{"formula": "am-InGaZnO₄", "case": "O atom (bonded to 1 In, 2 Ga and 1 Zn; 2.64 Å from the defect) at an O vacancy holding two H (charge 0; as two H on metals; the missing O was bonded to 2 Ga and 1 Zn; nearest metals Ga at 1.7 Å, Ga at 1.9 Å, Zn at 2.0 Å, Zn at 3.8 Å and In at 3.9 Å)", "xc": "LAK on r²SCAN geometries", "remark": "such values missed their lab check; a learned potential made the glass", "¹⁷O C_Q [MHz]": 3.03}